Simulation summary

According to r²SCAN + a Boltzmann size-effect model, PdLa in #63 ((010) top surface, current along [100], single crystal with fully diffuse surfaces) (remark: not checked against measurements; its bulk resistivity comes from a calculation that missed its lab check) has a thin-film resistivity at 295 K (5 nm thick) of 31.4 μΩ cm, a thin-film resistivity at 295 K (10 nm thick) of 27.4 μΩ cm and a thin-film resistivity at 295 K (20 nm thick) of 25.3 μΩ cm.